Simulation summary

SiO2(101) surface (α-cristobalite) bearing 4.9 OH/nm² as single silanols, reaction O-HfCl3* + H2O + H2O → O-HfCl2(OH)* + HCl + H2O (co-reactant's ligand exchange; following O-H* + HfCl4 → O-HfCl3* + HCl; the grafted Hf is bonded to one O and one OH of the surface), 1.63 nm² slab cell / rev-vdW-DF2//r2SCAN+rVV10 (remark: not checked against measurements) / joint adsorption energy of the two molecules in the pre-reaction state, bound if negative -1.72 eV / energy of the separated products relative to the separated reactants 0.21 eV / reaction energy ΔE, separated reactants → adsorbed products (before desorption) -0.58 eV / total desorption energy for the two gaseous byproducts 0.79 eV
Si(111) with one H bonded to every outermost Si atom, etch step (*Si)3SiF + HF(g) + NH3(g) → (*Si)2SiF2 + *SiH + NH3(g) (HF breaking the Si-Si back bond, with NH3 as the proton's relay), lateral cell area of 1.15 nm² / ωB97M-V//r2SCAN+rVV10 with a CCSD(T) cluster correction (remark: not checked against measurements) / ΔE_co-ads of the two molecules prior to reaction (negative means binding) -0.84 eV / ΔE (separated reactants → separated products) -0.55 eV / reaction energy before product desorption, relative to the separated reactants -0.68 eV / desorption energy of the volatile product 0.13 eV